Simulation summary

[HSEsol] InGaZnO4 (P2/m), Zn on Ga's site, with its cations ordered, in its lowest form at each charge (remark: not checked against measurements): acceptor level (0/-1) above Ev = 0.56 eV, linear pressure coefficient of ε(0/-1) − E_VBM = -7 meV/GPa, linear pressure coefficient of E_CBM − ε(0/-1) = 30 meV/GPa
[HSE] rutile MgF2 (P4_2/mnm), Si dopant on a Mg site (remark: the host's gap may be too narrow): transition level (+2/0) above Ev = 6.69 eV, transition level (+2/0) below Ec = 2.77 eV